r2SCAN+rVV10 predicts that sodium aluminum iodide (Pnma) has a rms displacement along one axis at 298 K (Na) of 0.241 Å, a rms displacement along one axis at 298 K (Al) of 0.168 Å and a rms displacement along one axis at 298 K (I) of 0.200 Å. r2SCAN predicts that cubic Laves phase TaCo₂ has a rms displacement along one axis at 298 K (Ta) of 0.071 Å and a rms displacement along one axis at 298 K (Co) of 0.061 Å. r2SCAN predicts that Y₂ZnS₄ thiospinel has a rms displacement along one axis at 298 K (Y) of 0.091 Å, a rms displacement along one axis at 298 K (Zn) of 0.103 Å and a rms displacement along one axis at 298 K (S) of 0.092 Å. r2SCAN predicts that CaZn₅ (P6/mmm) has a rms displacement along one axis at 298 K (Ca) of 0.102 Å and a rms displacement along one axis at 298 K (Zn) of 0.103 Å. r2SCAN gives BaScSe₂F (P4/mmm) a rms displacement along one axis at 298 K (Ba) of 0.114 Å, a rms displacement along one axis at 298 K (Sc) of 0.081 Å, a rms displacement along one axis at 298 K (Se) of 0.097 Å and a rms displacement along one axis at 298 K (F) of 0.121 Å. r2SCAN predicts that Ba3P14 (P21/c) has a rms displacement along one axis at 298 K (Ba) of 0.135 Å and a rms displacement along one axis at 298 K (P) of 0.135 Å. r2SCAN predicts that Pb3O4 (Pbam) has a rms displacement along one axis at 298 K (Pb) of 0.108 Å and a rms displacement along one axis at 298 K (O) of 0.102 Å. r2SCAN+rVV10 predicts that BaAgTeF (P4/nmm) has a rms displacement along one axis at 298 K (Ag) of 0.166 Å, a rms displacement along one axis at 298 K (Ba) of 0.107 Å, a rms displacement along one axis at 298 K (Te) of 0.118 Å and a rms displacement along one axis at 298 K (F) of 0.120 Å. r2SCAN predicts that BaHo2CuO5 (Pnma) has a rms displacement along one axis at 298 K (Ba) of 0.083 Å, a rms displacement along one axis at 298 K (Ho) of 0.060 Å, a rms displacement along one axis at 298 K (Cu) of 0.067 Å and a rms displacement along one axis at 298 K (O) of 0.080 Å. r2SCAN gives barium hexafluorostannate (R3̄) a rms displacement along one axis at 298 K (Ba) of 0.100 Å, a rms displacement along one axis at 298 K (Sn) of 0.088 Å and a rms displacement along one axis at 298 K (F) of 0.126 Å. r2SCAN gives CsPbPO₄ (Pnma) a rms displacement along one axis at 298 K (Cs) of 0.145 Å, a rms displacement along one axis at 298 K (Pb) of 0.131 Å, a rms displacement along one axis at 298 K (P) of 0.117 Å and a rms displacement along one axis at 298 K (O) of 0.152 Å. r2SCAN+U predicts that Y3VO6 (Cmc21) has a rms displacement along one axis at 298 K (Y) of 0.068 Å, a rms displacement along one axis at 298 K (V) of 0.067 Å and a rms displacement along one axis at 298 K (O) of 0.080 Å.